Calculated properties

compound  system  functional  result
NO adsorbed on bare TiN(100)  coverage 0.86 per nm², intact  RPBE  shortest N(adsorbate)-Ti(surface) bond length 1.86 Å
adsorbed N<sub>2</sub> on clean anatase-TiO<sub>2</sub>(101)  coverage 0.86 per nm², intact  r2SCAN+rVV10  shortest N(adsorbate)-Ti(surface) bond length 2.51 Å; largest change in N–N bond distance upon adsorption -0.001 Å